DFT results

We ran r2SCAN+rVV10 on Na2SrZnSb2 (Pmc21) and found that its density of states effective mass for electrons is 0.11 mₑ, its conduction-band effective DOS at 300 K is 9e+17 cm⁻³, its gap to the next-higher conduction band is 0.59 eV, its hole effective mass is 0.42 mₑ, its hole density-of-states effective mass is 0.92 mₑ and its effective density of states in the valence band at 300 K is 2.2e+19 cm⁻³.
We ran HSE06 hybrid DFT on CaLaO(BO3) (Pnma) and found that its calculated energy gap is 5.49 eV.
When Fr2Ti2O5 (C2/m) is calculated with r2SCAN+U, the mean Bader charge on francium atoms is 0.86 e, the mean Bader charge on titanium atoms is 2.28 e and the mean Bader charge on oxygen atoms is -1.26 e.
We ran r2SCAN meta-GGA on SrCuGaF6 (C2) and found that its mean Bader charge on strontium atoms is 1.76 e, its mean Bader charge on copper atoms is 0.82 e, its mean Bader charge on gallium atoms is 2.20 e and its mean Bader charge on fluorine atoms is -0.80 e.
We ran r2SCAN meta-GGA on Hf4MnNiP2 (Pm) and found that its Hf 5d PDOS at E_F (states/eV/Hf atom) is 0.50, its Mn 3d PDOS at E_F (states/eV/Mn atom) is 0.46, its Ni 3d PDOS at E_F (states/eV/Ni atom) is 0.26 and its P 3p PDOS at E_F (states/eV/P atom) is 0.081.
When Fe3Ni (Pm-3n) is calculated with r2SCAN meta-GGA, the volume magnetization μ_0M is 2.28 T and the spin polarization at the Fermi level is -66 %.
We ran r2SCAN meta-GGA on NiPt (R-3m) and found that its ħω_p (intraband, unscreened) is 7.06 eV, its smallest principal value of unscreened ħω_p is 4.93 eV, its plasmonic figure of merit −ε′/ε″ at 633 nm is 0.72, its opaque-surface solar absorptance α_sol is 27 %, its luminous transmittance T_lum for a 10 nm thin film is 19 % and its spectral width of the indefinite-permittivity range is 0.00 eV.
When BaAu4In (C2/m) is calculated with r2SCAN meta-GGA, the mean Bader charge on barium atoms is 1.39 e, the mean Bader charge on gold atoms is -0.51 e and the mean Bader charge on indium atoms is 0.66 e.